Computed values

Formula, Case, Method, Remark, Result
amorphous SiO2 with 4.1 OH per nm², "etch step (*O)2Si(OH)2 + HF(g) + HF(g) → (*O)SiF(OH)2 + *OH + HF(g) (HF breaking the Si-O back bond, with a second HF as the proton's relay), at a site where one Si atom starts bonded to O at 1.60, O at 1.63, O at 1.64, O at 1.64 Å, 1.45 nm² cell", ωB97M-V//r2SCAN+rVV10, "not checked against measurements; one patch of a glass that a learned potential made; one site of one small amorphous model; the surface is metastable, as it has a lower form", "joint adsorption energy of both molecules prior to reaction, with negative values for bound states -1.34 eV; reaction energy ΔE = E(separated products) − E(separated reactants) -0.42 eV; reaction energy ΔE = E(separated products) − E(separated reactants), best site found -0.76 eV; energy change from the separated reactants to the products as adsorbed, desorption not included -0.69 eV"
"β-phase Si3N4(0001) with mixed surface termination, 6.0 NH2 plus 6.0 NH per nm²", "etch step (*N)2(*NH)Si(NH2) + HF(g) + HF(g) → (*N)2(*NH)SiF + HF(g) + NH3(g) (HF replacing NH2, with a second HF as the proton's relay), 1.50 nm^2 surface supercell", rev-vdW-DF2//r2SCAN+rVV10, not checked against measurements; a proton is already shared or passed in the adsorbed state, "joint adsorption energy of both molecules prior to reaction, with negative values for bound states -1.58 eV"
"Ge(100)-(2×1), with one Br on each dimer atom", "etch step (*Ge)2(*GeBr)GeBr + H2O(g) + H2O(g) → (*Ge)2(*GeBr)Ge(OH) + HBr(g) + H2O(g) (H2O replacing Br, with a second H2O as the proton's relay), 1.28 nm² cell", RPBE//r2SCAN+rVV10, not checked against measurements, simultaneous adsorption energy of both reactant molecules (below zero when bound) 0.37 eV; reaction energy ΔEr (free reactants → free products) 0.56 eV; energy of reaction from infinitely separated reactants to surface-bound products prior to desorption 0.49 eV; combined desorption energy of the two volatile products 0.07 eV